Simulation summary

An ordered monolayer of the carboxylic acid C12H22O2 (R-COOH → RCOO* + ½ H2, R = undec-10-enyl) on pristine (111) facet of Cu was studied in rev-vdW-DF2 (remark: this kind of calculation missed its lab check), where its optimal packing density among 3.64, 4.55 and 5.21 (lowest energy per molecule) equals 3.64 molecules/nm². An ordered monolayer of the thiol C8H18S (R-SH → RS* + ½ H2, R = octyl) on pristine (0001) facet of Ru was studied in rev-vdW-DF2 (remark: this kind of calculation missed its lab check), where its optimal packing density among 3.97, 4.54 and 5.29 (lowest energy per molecule) equals 3.97 molecules/nm².